Simulation summary

amorphous In-Zn-O with In:Zn = 1:2, Zn atom (bonded to 4 O; 3.99 Å from the defect) at interstitial H (charge +1; as a hydroxyl; nearest metals In at 2.5 Å, In at 2.5 Å, In at 2.6 Å, In at 2.7 Å and In at 3.5 Å) / LAK on r²SCAN geometries (remark: such values missed their lab check; a learned potential made the glass; includes a lasting rearrangement of the glass) / ⁶⁷Zn quadrupole coupling constant (C_Q) 22.6 MHz
a-InGaZnO (In:Ga:Zn = 1:4:1), Zn atom (bonded to 4 O; 3.72 Å from the defect) at interstitial H (charge -1; as a hydroxyl; nearest metals Ga at 2.4 Å, Ga at 2.5 Å, Ga at 2.6 Å, Ga at 3.0 Å and In at 3.1 Å) / HSE06 on r²SCAN geometries (remark: such values missed their lab check; a learned potential made the glass; metals trap two of the electrons, and in HSE06 such forms are almost never as stable as charge +1) / ⁶⁷Zn quadrupole coupling constant (C_Q) 26.5 MHz
amorphous In-Ga-Zn oxide (In:Ga:Zn = 2:1:3), Zn atom (bonded to 4 O; 3.43 Å from the defect) at an O vacancy (charge +2; the missing O was bonded to 1 In, 1 Ga and 2 Zn; nearest metals Zn at 2.2 Å, Ga at 2.3 Å, Zn at 2.4 Å, In at 2.6 Å and Zn at 3.4 Å) / LAK on r²SCAN geometries (remark: such values missed their lab check; a learned potential made the glass; the sign means little, as η is near 1) / ⁶⁷Zn quadrupole coupling constant (C_Q) 18.5 MHz
amorphous In-Zn oxide (In:Zn = 1:3), Zn atom (bonded to 4 O at 1.95 to 2.01 Å), defect-free, quenched sample 7 / r²SCAN with semicore states (remark: such values missed their lab check; a learned potential made the glass; the sign means little, as η is near 1) / ⁶⁷Zn quadrupole coupling constant (C_Q) -13.4 MHz
amorphous Ga-Zn-O with Ga:Zn = 1:5, Zn atom (bonded to 4 O; 3.72 Å from the defect) at an O vacancy holding one H (charge +1; as H on metal; the missing O was bonded to 2 Ga and 1 Zn; nearest metals Ga at 1.7 Å, Zn at 2.0 Å, Ga at 2.9 Å, Zn at 3.1 Å and Ga at 3.4 Å) / HSE06 on r²SCAN geometries (remark: such values missed their lab check; a learned potential made the glass) / ⁶⁷Zn quadrupole coupling constant (C_Q) 27.8 MHz
amorphous In-Zn-O with In:Zn = 2:1, Zn atom (bonded to 4 O; to 5 O without the defect; 3.58 Å from the defect) at interstitial H (charge -1; as H on metal; nearest metals In at 2.0 Å, In at 2.1 Å, In at 2.8 Å, In at 3.0 Å and Zn at 3.0 Å) / r2SCAN (remark: such values missed their lab check; a learned potential made the glass; usually not the lowest form at this charge; includes a lasting rearrangement of the glass) / ⁶⁷Zn quadrupole coupling constant (C_Q) -23.8 MHz / asymmetry ηQ of the quadrupole coupling tensor 0.61
amorphous Ga-Zn oxide (Ga:Zn = 1:1), Zn atom (bonded to 3 O; 3.67 Å from the defect) at an O vacancy (charge 0; the missing O was bonded to 2 Ga and 1 Zn; nearest metals Ga at 1.5 Å, Ga at 1.6 Å, Zn at 2.3 Å, Zn at 3.3 Å and Ga at 3.6 Å) / r2SCAN (remark: such values missed their lab check; a learned potential made the glass) / ⁶⁷Zn quadrupole coupling constant (C_Q) 55.9 MHz / asymmetry ηQ of the quadrupole coupling tensor 0.28
a-InGaZnO (In:Ga:Zn = 1:1:4), Zn atom (bonded to 4 O at 1.94 to 2.12 Å), no defects, quench #5 / r²SCAN with semicore states (remark: such values missed their lab check; a learned potential made the glass; the sign means little, as η is near 1) / ⁶⁷Zn quadrupole coupling constant (C_Q) -13.6 MHz
a-InGaZnO (In:Ga:Zn = 1:2:1), Zn atom (bonded to 3 O and 1 H; to 4 O without the defect; 1.73 Å from the defect) at an O vacancy holding one H (charge -1; as H on metal; the missing O was bonded to 1 In and 2 Zn; nearest metals Zn at 1.7 Å, Zn at 1.9 Å, In at 2.3 Å, Ga at 3.3 Å and Ga at 3.7 Å) / LAK on r²SCAN geometries (remark: such values missed their lab check; a learned potential made the glass; metals trap two of the electrons, and in HSE06 such forms are almost never as stable as charge +1) / ⁶⁷Zn quadrupole coupling constant (C_Q) 18.0 MHz
amorphous Ga-Zn-O with Ga:Zn = 1:2, Zn atom (bonded to 5 O; 3.45 Å from the defect) at an O vacancy (charge +2; the missing O was bonded to 1 Ga and 2 Zn; nearest metals Zn at 1.8 Å, Ga at 1.9 Å, Zn at 2.2 Å, Ga at 3.1 Å and Zn at 3.4 Å) / r2SCAN (remark: such values missed their lab check; a learned potential made the glass; includes a lasting rearrangement of the glass) / ⁶⁷Zn quadrupole coupling constant (C_Q) 20.1 MHz / asymmetry ηQ of the quadrupole coupling tensor 0.89
a-InGaZnO (In:Ga:Zn = 2:3:1), Zn atom (bonded to 4 O; 3.07 Å from the defect) at an O vacancy holding one H (charge -1; as H on metal; the missing O was bonded to 2 In and 1 Ga; nearest metals In at 1.6 Å, Ga at 2.4 Å, In at 2.4 Å, Ga at 2.8 Å and Zn at 3.1 Å) / LAK on r²SCAN geometries (remark: such values missed their lab check; a learned potential made the glass; metals trap two of the electrons, and in HSE06 such forms are almost never as stable as charge +1) / ⁶⁷Zn quadrupole coupling constant (C_Q) 32.0 MHz
a-InGaZnO (In:Ga:Zn = 5:1:3), Zn atom (bonded to 4 O; 3.86 Å from the defect) at interstitial H (charge +1; as a hydroxyl; nearest metals Zn at 2.4 Å, Ga at 2.4 Å, In at 2.4 Å, In at 2.5 Å and Zn at 2.6 Å) / HSE06 on r²SCAN geometries (remark: such values missed their lab check; a learned potential made the glass; the sign means little, as η is near 1) / ⁶⁷Zn quadrupole coupling constant (C_Q) -22.3 MHz
a-InGaZnO (In:Ga:Zn = 1:3:2), Zn atom (neighbours O at 1.93, 1.94, 1.97 and 2.03 Å; nearest metal Ga at 2.83 Å; 3.93 Å from the defect) at interstitial H (charge +1; as a hydroxyl; nearest metals Ga at 2.4 Å, In at 2.5 Å, In at 2.5 Å, Zn at 2.7 Å and Ga at 2.9 Å) / LAK on r²SCAN geometries (remark: such values missed their lab check; a learned potential made the glass) / ⁶⁷Zn quadrupole coupling constant (C_Q) 16.5 MHz / asymmetry ηQ of the quadrupole coupling tensor 0.66
amorphous In-Zn-O with In:Zn = 1:1, Zn atom (bonded to 4 O; 3.15 Å from the defect) at an O vacancy (charge +2; the missing O was bonded to 4 In; nearest metals In at 2.3 Å, In at 2.5 Å, In at 2.7 Å, In at 2.8 Å and Zn at 3.1 Å) / r2SCAN (remark: such values missed their lab check; a learned potential made the glass; includes a lasting rearrangement of the glass) / ⁶⁷Zn quadrupole coupling constant (C_Q) 25.4 MHz / asymmetry ηQ of the quadrupole coupling tensor 0.34
amorphous In-Ga-Zn oxide (In:Ga:Zn = 5:1:6), Zn atom (bonded to 4 O; 2.24 Å from the defect) at an O vacancy with one H 2.7 Å away (charge -1; as H on metal; the missing O was bonded to 1 In and 3 Zn; the metals nearest to the vacant site are Zn at 1.6 Å, Zn at 1.8 Å, In at 2.0 Å, Zn at 2.2 Å and Zn at 3.1 Å) / r2SCAN (remark: such values missed their lab check; a learned potential made the glass; it may ionize in a larger cell; metals trap two of the electrons, and in HSE06 such forms are almost never as stable as charge +1) / ⁶⁷Zn quadrupole coupling constant (C_Q) -28.3 MHz / asymmetry ηQ of the quadrupole coupling tensor 0.62
InGaZnO4 in a low-density amorphous state at 5.53 g/cm³, Zn atom (neighbours O at 1.87 and 1.98 Å; H at 1.59 Å; nearest metal Zn at 2.64 Å; 1.59 Å from the defect) at an O vacancy holding one H (charge -1; as H on metal; the missing O was bonded to 1 Ga and 2 Zn; nearest metals Zn at 1.2 Å, Zn at 1.8 Å, Ga at 1.9 Å, Zn at 3.3 Å and Ga at 3.8 Å) / LAK on r²SCAN geometries (remark: such values missed their lab check; a learned potential made the glass; it may ionize in a larger cell; metals trap two of the electrons, and in HSE06 such forms are almost never as stable as charge +1) / ⁶⁷Zn quadrupole coupling constant (C_Q) 46.8 MHz / asymmetry ηQ of the quadrupole coupling tensor 0.69
amorphous In-Zn-O with In:Zn = 1:5, Zn atom (bonded to 5 O at 1.97 to 2.23 Å), no defects, quench #4 / r²SCAN with semicore states (remark: such values missed their lab check; a learned potential made the glass) / ⁶⁷Zn quadrupole coupling constant (C_Q) -16.4 MHz
a-InGaZnO (In:Ga:Zn = 3:2:1), Zn atom (bonded to 4 O at 1.88 to 2.19 Å), no defects, quench #7 / r²SCAN with semicore states (remark: such values missed their lab check; a learned potential made the glass) / ⁶⁷Zn quadrupole coupling constant (C_Q) 32.1 MHz
a-InGaZnO (In:Ga:Zn = 2:1:1), Zn atom (bonded to 3 O; 3.90 Å from the defect) at an O vacancy holding one H (charge -1; as H on metal; the missing O was bonded to 1 In, 1 Ga and 1 Zn; nearest metals Ga at 1.5 Å, In at 1.9 Å, Zn at 2.4 Å, Ga at 3.4 Å and Ga at 3.6 Å) / r2SCAN (remark: such values missed their lab check; a learned potential made the glass; it may ionize in a larger cell; metals trap two of the electrons, and in HSE06 such forms are almost never as stable as charge +1) / ⁶⁷Zn quadrupole coupling constant (C_Q) 51.5 MHz / asymmetry ηQ of the quadrupole coupling tensor 0.57
amorphous Ga-Zn oxide (Ga:Zn = 2:1), Zn atom (bonded to 3 O; to 4 O without the defect; 2.70 Å from the defect) at an O vacancy with one H 2.0 Å away (charge -1; as H on metal; the missing O was bonded to 2 Ga and 2 Zn; the metals nearest to the vacant site are Ga at 1.5 Å, Zn at 1.6 Å, Ga at 2.0 Å, Zn at 2.7 Å and Zn at 2.8 Å) / LAK on r²SCAN geometries (remark: such values missed their lab check; a learned potential made the glass; metals trap two of the electrons) / ⁶⁷Zn quadrupole coupling constant (C_Q) 56.2 MHz
a-InGaZnO (In:Ga:Zn = 1:3:6), Zn atom (bonded to 4 O; 2.06 Å from the defect) at an O vacancy holding two H (charge +2; as one H on metal and a hydroxyl; the missing O was bonded to 1 Ga and 3 Zn; nearest metals Ga at 1.6 Å, Zn at 2.1 Å, Zn at 2.1 Å, Zn at 2.6 Å and In at 3.4 Å) / LAK on r²SCAN geometries (remark: such values missed their lab check; a learned potential made the glass) / ⁶⁷Zn quadrupole coupling constant (C_Q) -20.1 MHz